First-principles data

[HSE06] AsOCl (P21/c): calculated least direct gap = 3.65 eV, calculated band gap with spin-orbit coupling = 3.49 eV
[HSE06] orthorhombic Cs6Te2Se (Immm, orthorhombic): calculated least direct gap = 2.74 eV, calculated band gap with spin-orbit coupling = 2.49 eV, calculated least direct gap with spin-orbit coupling = 2.59 eV